Computed values

- bare monoclinic ZrO2(-111), surface Zr atom (bonded to 6 O, and to O of the adsorbate; 1.3 Å below the adsorbate-free surface's top heavy atom) beside intact adsorbed MeOH, coverage 0.75 per nm²: HSE06 ΔSCF on r2SCAN+rVV10 geometries (remark: its lab check passed, but had no case like this; its calibration, in a metal, may not carry over; less sure for a transition metal in a compound) E<sub>B</sub>(Zr 3d5/2) (adsorbate-free surface E<sub>vac</sub> = 0, calibrated to one experimental line) 186.84 eV